DFT results

Q: What does optB88-vdW give for Cd6S5Se in P3m1 (biaxially strained by -0.8% in the (10-10) plane)?
A: The energy difference ΔE with respect to the unstrained lattice is 0.723 meV per atom and the ⟨σ∥⟩ (tension positive) is -0.543 GPa.

Task: estimate the SevenNet-0 (machine-learned potential) result for ScInGa2O6 in P3m1 (at a pressure of 4 GPa).
Answer: volume per atom 11.7 Å³ per atom

Task: estimate the PBE+U result for CaAgMnF6 in C2/c.
Answer: E_f -2.90 eV atom⁻¹

Task: estimate the hybrid DFT (HSE06) result for HgZn2SeTe2 in P3m1.
Answer: calculated bandgap energy 0.18 eV

Q: What does DFT (PBEsol) give for MgBi2TiO6 in R-3?
A: The ρ is 7.964 g/cm³, the avg. NN distance rNN is 2.058 Å, the unit-cell parameter a is 5.636 Å, the lattice constant c is 13.33 Å and the average Bi-site bond length (3 nearest neighbors) is 2.372 Å.

Task: estimate the r2SCAN+SOC result for α-WSi2 (-3.6% [001] uniaxial strain, lateral dimensions fixed).
Answer: mean density of states in a window of roughly ±0.2 eV centred on EF 0.068 states/eV per atom

Q: What does PBE+U give for Eu2AuIn3 in Cmcm?
A: The volume per atom is 28.3 Å³ per atom.

Task: estimate the PET-OMat-S+D3(BJ) (machine-learned potential) result for ScLuAl2O6 in P-3m1.
Answer: volume per atom 10.8 Å³ per atom